When BaNiBiO6 (P312, No. 149) (keeping the BaPtBiO6 lattice) is calculated with DFT (r2SCAN), the density of states within about 0.2 eV of the Fermi energy is 0.860 states/eV per atom, the spin polarization near the Fermi level is -98.42 % and the largest atomic spin magnetic moment is 0.133 Bohr magnetons.

When Ti2Pt6B (Fm-3m) is calculated with DFT (r2SCAN), the density of states within about 0.2 eV of the Fermi energy is 1.051 states/eV per atom, the spin polarization near the Fermi level is 82.39 % and the largest atomic spin magnetic moment is 0.980 Bohr magnetons.